Ti2Ni5Pt in Cmcm; DFT-PBE; net magnetization: 0.00 Bohr magnetons per atom
NiNbO3F in Cc; r2SCAN+U; volumetric mass density: 5.29 g/cm^3